## antifluorite K2ReBr6 (Fm-3m)
r2SCAN+rVV10 results
shear modulus: 10 GPa
Young's modulus: 24 GPa

## orthorhombic Mg7Ag13 (Imm2)
DFT-r2SCAN results
formation energy: -0.1 eV per atom